[PBEsol] BaSrCa2Sb2O (Imm2, No. 44): longitudinal sound velocity vl (polycrystalline) = 3.956 km s⁻¹, transverse wave speed cT in a polycrystalline solid = 2.306 km s⁻¹, Debye temperature ΘD from the average sound velocity = 248.3 K
[r2SCAN] La4Zn3Bi8 (Fmm2, No. 42), neutral missing Bi atom (site 2 of 3), supercell size: 30 atoms, reference: pure elements (remark: doubtful): formation energy E_f = 1.4 eV
[PBEsol] MgMnCu2S4 (I-42m), Ag substituting for Cu, 1 in 8: D(E) averaged from about 0.4 eV below to about 0.4 eV above EF = 0.365 states/eV per atom, DOS spin polarization near EF = 87.05 %, total spin moment ms of the cell = 12 Bohr magnetons, largest atomic spin magnetic moment = 2.914 Bohr magnetons
[HSE06] Li4SSe (P4/mmm, No. 123), substitutional N impurity at the S site, 1/4 substitution (remark: doubtful: it includes the strain energy of another functional's geometry): substitution energy E_sub = 5.0 eV
[LDA (VWN)] MnCo (Pmma), (100) surface, 9.7 Å film: D(E) averaged from about 0.2 eV below to about 0.2 eV above EF = 1.336 states/eV per atom
[r2SCAN] SrMgCu2Si2 (C2/m): mean atomic volume = 18 Å^3/atom
[r2SCAN] Cr4Fe8AlGa3 (P-43m, No. 215): ρ = 7.335 g/cm³, average nearest-neighbor distance = 2.538 Å, cell parameter a = 5.864 Å, average distance from Al to its 8 nearest neighbors = 2.540 Å, average distance from Ga to its 8 nearest neighbors = 2.539 Å
[r2SCAN] YRhAuAg (Pmmm, No. 47), substitutional Li impurity at the Ag site, 1/8 substitution: substitution energy E_sub = -0.3 eV